When the etch step *PH + HF(g) → F (on 2 In) + *PH-H (HF splitting its H-F bond) on InP(100)-(2×2), ending in P dimers with one H each (1.39 nm² cell) is calculated with r2SCAN+rVV10, the d(P–H) of the new bond in the product is 1.42 Å.